Simulation summary

pseudomorphic Mg overlayer on Ta(100) by RPBE (remark: the same calculation in r2SCAN+rVV10 missed its lab check on wetting) -> differential formation energy per atom of monolayer 1, unstrained bulk metal reference (wetting if negative) -0.65 eV, per-atom energy of added monolayer 2 with the unstrained bulk metal as zero 0.01 eV, per-atom energy of added monolayer 3 with the unstrained bulk metal as zero 0.01 eV, formation energy of the first monolayer per unit area, from the bulk metal and the bare substrate -0.94 J m-2, first-layer binding energy per atom with respect to isolated gas-phase atoms (positive if bound) 1.99 eV, burial energy per atom of the first monolayer, below the substrate's top layer 2.43 eV
a-InGaZnO$_4$ (low density, 5.24 g/cc), O atom (bonded to 2 In and 2 Zn; 3.92 Å from the defect) at interstitial H (charge +1; as a hydroxyl; nearest metals In at 2.4 Å, In at 2.6 Å, Ga at 2.9 Å, Ga at 3.0 Å and Zn at 3.2 Å) by HSE06 on r2SCAN geometries (remark: such values missed their lab check; a learned potential made the glass) -> oxygen-17 quadrupolar coupling C_Q 1.79 MHz
vacancy-compensated 12.5 cation% La-doped ZrO$_2$ in the polar Pca21 structure (3.12% of O sites vacant, layer-by-layer dopant filling of adjoining cation planes stacked along a), relaxed lattice, Zr$_{28}$La$_4$O$_{62}$ simulation cell by hybrid DFT (HSE06) (remark: the polar phase is strongly distorted; a more distorted form of the stress-free polar phase is lower; the cell is held, and may deform if free) -> mean static relative permittivity at constant strain 32.6, static dielectric constant along the long a axis at fixed strain 23.3, ε$_{22}$^S (static) 32.0, static dielectric constant along the polar c axis at fixed strain 42.7
gaseous GaOBr, name: bromooxogallium by ωB97X-D3(BJ) -> ZPE correction 0.099 eV
clean W(110), reaction AlMe3 → AlMe2* + Me* (AlMe3 = trimethylaluminium) at a full inhibitor layer of butanethiol (bound by BuSH → C4H9* + S* + ½ H2; 2.7 per nm²), surface cell area 1.48 nm² by r2SCAN+rVV10 (remark: not checked against measurements; the inhibitors move aside, over an unknown barrier; the top may be a constrained point on the way into the layer) -> transition-state energy relative to the separated reactants 0.15 eV
gaseous IrCp, name: (cyclopentadienyl)iridium by ωB97M-V without VV10//ωB97X-D3(BJ) (remark: not checked against measurements) -> mean static electronic polarisability 15.4 Å^3
periclase (MgO), P$_{\mathrm{O}}$, total magnetic moment 2 μB for q = +1 and 1 μB for q = 0 by DD-r2SCAN (remark: the carrier changes its orbital on the way; from an extrapolated curve; such barriers missed their lab check, and real ones can be far lower) -> classical barrier for hole capture at charge state 0 (configuration-coordinate diagram) 0.99 eV
Sn_Pt defect 1.0 Å beneath the Si-terminated (011) surface of PtSi, lattice constants ordered b < a < c, tin displaced from the site upon relaxation by r2SCAN+rVV10 on rescaled rev-vdW-DF2 geometries (remark: the same calculation in rev-vdW-DF2 missed its lab check on pure metals; reference state: metastable, as a structure with a displaced host atom lies lower) -> segregation energy ΔE$_{seg}$ referenced to a like site 4.0 Å beneath the surface (negative values favour this site) -2.84 eV
clean Ru(0001), reaction [C5H6O2]H* + Ta(NMe2)5 → [C5H6O2]Ta(NMe2)4* + HNMe2 (Ta(NMe2)5 = pentakis(dimethylamido)tantalum) at a full inhibitor layer of acetylacetone (enol) (bound by Hacac → C5H7O2* + ½ H2; 2.5 per nm²), less one molecule per cell,, supercell area 1.57 nm², p$_{gas}$ = 10 Pa by transition-state theory on optB88-vdW//r2SCAN+rVV10 (remark: not checked against measurements; with estimated vibrations) -> Arrhenius activation energy E$_a$ with the adsorbed state as initial state, T = 250 °C 0.42 eV, log10 of the rate constant from the adsorbed state in s⁻¹ at 250 °C 5.0, log10 of the reverse rate constant in s⁻¹ at 250 °C 3.8, E$_A$ (Arrhenius) for volatile product desorption at 250 °C 0.95 eV, log10 of the first-order rate constant for desorption of the gaseous product in s⁻¹ at 250 °C 7.9, log10 of the reaction probability per impingement at T = 250 °C -3.5
initially unpassivated TiN(100) with fluorine adsorbed to an areal density of 1.4 atoms/nm², removal of one surface atom as TiF(g), 0.71 nm² supercell by r2SCAN+rVV10 (remark: not checked against measurements; an upper bound) -> energy required for removal at the least strongly held site found, any ligands being taken from the surface 7.77 eV
amorphous TiO$_2$ film surface with an areal OH density of 4.1/nm², reaction O-H* + Ti(NMe2)4 → O-Ti(NMe2)3* + HNMe2 (Ti(NMe2)4 = tetrakis(dimethylamido)titanium) at a full inhibitor layer of acetic acid (bound by AcOH + OH* → C2H3O2* + H2O; 4.1 per nm²), less one molecule per cell,, surface cell area 1.46 nm² by HSE06-D3(BJ)//r2SCAN+rVV10 (remark: not checked against measurements; from a constrained structure, not a true saddle; one patch of a glass that a learned potential made) -> transition-state energy relative to the separated reactants -0.91 eV
amorphous BN with sp² bonding, one NH3 molecule by transition-state theory on rev-vdW-DF2 on r2SCAN+rVV10 geometries (remark: not checked against measurements; the glass is a bond-switching model; may hold only below about 10^-11 Pa; for the intact gas, which may also react with the glass; uncertain by an order of magnitude or more; a real film may be far more permeable; in some cells a lower path may be missing, or the barrier is only a lower bound for its path, or one of the path's saddles is unconfirmed, so the barrier may be too low) -> median log10 gas permeability over 5 cells (mol·m⁻¹·s⁻¹·Pa⁻¹, dilute limit, 25 °C) -57.7
bare monoclinic HfO2(001), ordered monolayer of the thiol C18H38S (R-SH → RS* + H*, R = octadecyl, H* on a surface anion), 2.53 molecules per nm², 2 per cell by optB88-vdW on rev-vdW-DF2 geometries (remark: not checked against measurements; includes a rearrangement of the surface) -> average reaction energy per adsorbate (uncoated surface and gas as reference, negative = favourable) -3.59 eV
AlMe2Cl adsorbed on bare Mo(110), coverage 0.89 per nm², intact by r2SCAN+rVV10 (remark: at best metastable, as a reacted form is lower in r2SCAN+rVV10; some Bader basins are ill defined) -> q$_{ads}$ (Bader, net) -0.32 e
gas-phase reaction PH2(NEt2) → PH2(NHEt) + C2H4 by transition-state theory on PBE0-D3(BJ) (remark: not checked against measurements) -> log10(k∞/s⁻¹) at 200 °C -17.7, log10(k∞/s⁻¹) at 300 °C -12.3, log10(k∞/s⁻¹) at 400 °C -8.4
O$_2$CH⁻ + Mo(O$_2$CH) fragmentation channel in DEA to gaseous Mo(O$_2$CH)$_2$ by PBE0-D3(BJ)//ωB97X-D3(BJ) (remark: not checked against measurements) -> thermochemical threshold at 0 K 1.92 eV
hexagonal NbN (No. 187), Ru$_{\mathrm{Nb}}$ by optB86b-vdW on r2SCAN geometries (remark: not checked against measurements) -> defect formation energy of dissolved Ru, chemical potentials fixed by bulk Ru and bulk Nb 3.71 eV
polar orthorhombic HfO$_2$ (space group 29) with cation-site Eu at 6.25% and compensating O vacancies on 1.56% of the O sublattice, unstressed, disorder represented by a single Hf$_{30}$Eu$_2$O$_{63}$ quasirandom cell by r2SCAN+rVV10 (remark: not checked against measurements) -> ε$_∞$ (mean) 4.69
SnH(NH$_3$) + H channel of gas-phase SnH$_2$(NH$_3$) dissociation by r2SCAN-D4//ωB97X-D3(BJ) (remark: not checked against measurements) -> 0 K bond dissociation energy 2.69 eV
wurtzite GaN (P63mc), interstitial Ag, in its lowest form at each charge by hybrid DFT (HSE06) (remark: not checked against measurements) -> ΔE^f (q = +1, E$_F$ = E$_v$, hydrostatic, ΔV/V$_0$ = -1.5%) 368 meV, ΔE^f (q = +1, E$_F$ = E$_v$, hydrostatic, ΔV/V$_0$ = +1.5%) -354 meV, formation energy at -2% (001) biaxial strain relative to the unstrained crystal, charge state +1, Fermi level at the valence band maximum 650 meV, formation energy at +2% (001) biaxial strain relative to the unstrained crystal, charge state +1, Fermi level at the valence band maximum -521 meV, change in defect formation energy at -1% strain under uniaxial stress along [100] for charge state +1, most favorable orientation, Fermi level at the VBM 136 meV, change in defect formation energy at +1% strain under uniaxial stress along [100] for charge state +1, most favorable orientation, Fermi level at the VBM -82 meV
Co(CO)$_3$(NO) adsorbed on the clean Cu(111) surface, adsorbed without dissociation, 1.14/nm² by vdW-DF2 (remark: the same calculation in r2SCAN+rVV10 missed its lab check) -> energy of adsorption, negative when adsorption is favorable 0.25 eV
zinc-blende SiC, V$_{\mathrm{Si}}$, 3C polytype, charge +1, spin 1/2, about C2v symmetry, nucleus: C with 4 Si at 1.88 to 1.89 Å, 2.93 Å from the atom with the most spin, mean of 2 alike by PBEsol on HSE06 geometries (remark: a lower, rearranged state exists; the state is in doubt; may be spin-contaminated) -> A$_{iso}$(¹³C) 11.5 MHz, ¹³C anisotropic hyperfine parameter b (A∥ = a + 2b) 4.02 MHz, spin-up minus spin-down electron count in the atom's Voronoi cell 0.037 electrons
reaction HCHO* → CH$_2$* + O* on Ru/Si-terminated CsCl-type RuSi(110) by rev-vdW-DF2 (remark: not checked against measurements) -> reaction energy with each species adsorbed separately -0.34 eV
single W atom adsorbed on Re(0001) by transition-state theory on r2SCAN+rVV10 (remark: this method missed its lab check on barriers) -> adatom hop rate per path along the easy diffusion direction at 25 °C 2.1e+06 s⁻¹, adatom hop rate per path along the easy diffusion direction at 100 °C 3.4e+07 s⁻¹, adatom hop rate per path along the easy diffusion direction at 250 °C 8e+08 s⁻¹, adatom hop rate per path along the easy diffusion direction at 400 °C 4.6e+09 s⁻¹
XeF$_2$ adsorbate on the (0001) surface of α-quartz SiO$_2$ with a geminal silanol coverage of 9.7 per nm², adsorbed without dissociation, 0.70/nm² by r2SCAN+rVV10 -> d$_{min}$(F_ads···Si_surf), nonbonded 3.10 Å, largest-magnitude change in Xe-F bond length on adsorption (signed) 0.021 Å
Al(hfac)(CH3)2 adsorbed on Rh(211), hfac: hexafluoroacetylacetonate by rev-vdW-DF2 (remark: this method missed its lab check on binding energies; some starts fell apart, so it may be short-lived) -> harmonic-oscillator adsorption free energy at 10 Pa, 200 °C -1.20 eV, harmonic-oscillator adsorption free energy at 10 Pa, 300 °C -0.88 eV, harmonic-oscillator adsorption free energy at 10 Pa, 400 °C -0.56 eV
α-Ge, F$_{\mathrm{Ge}}$ by DD-RSH-CAM (remark: this charge state isn't settled) -> shortest F–Ge bond length, q = 0 1.80 Å, distance of the F atom from the lattice site, charge 0 1.14 Å, shortest F–Ge bond length, q = -1 2.00 Å, distance of the F atom from the lattice site, charge -1 1.37 Å, shortest F–Ge bond length, q = -2 1.81 Å, distance of the F atom from the lattice site, charge -2 1.40 Å
body-centered cubic Rb, r2SCAN-optimized geometry by r2SCAN + Boltzmann transport with a constant mean free path (remark: this method missed its lab check) -> ordinary R$_H$ at 295 K (low-field limit, negative if electron-like) -5.92 ×10⁻¹⁰ m³/C
c-Si, Ir$_{\mathrm{i}}$, charge 0, spin 1/2, about Cs symmetry, nucleus: Si with 4 Si at 2.33 to 2.37 Å, 2.33 Å from the atom with the most spin by r2SCAN on HSE06 geometries -> spin-up minus spin-down electron count in the atom's Voronoi cell 0.007 electrons
clean GaN(10-10), reaction Zn (adatom) + Ga (top layer) → Zn (top layer) + Ga (adatom) (an adatom's exchange into the top layer), 1.32 nm² cell by r2SCAN+rVV10 -> change in activation barrier due to zero-point energy -0.02 eV, change in zero-point energy on reaction 0.00 eV
gaseous TiF(OH)2⁻, singlet, anion of: fluorodihydroxotitanium by r2SCAN-D4//ωB97X-D3(BJ) -> ΔE$_{elec}$(triplet − singlet) 0.17 eV
the reaction MoF4* → MoF3* + F* on Si-terminated hexagonal MoSi2(10-11) by optB88-vdW//rev-vdW-DF2 (remark: the same calculation in rev-vdW-DF2 missed its lab check; the surface itself rearranges) -> energy barrier for the surface reaction from the adsorbed initial state 0.39 eV